Computed values

hybrid DFT (HSE06) gives Ti2W3 (R-3m, no. 166) ((0001) plane strained biaxially by +3%) a volume of 16.4 Å^3/atom.
PET-OMAD-S (machine-learned potential) gives zinc-blende GaSb a volume of 28.5 Å^3/atom.
GFN1-xTB (tight binding) gives Al3GaP4 (Amm2, no. 38) a volume of 22.7 Å^3/atom.
DFT (r2SCAN) gives WNb2Rh3 (P4/mmm) a volume of 15.3 Å^3/atom.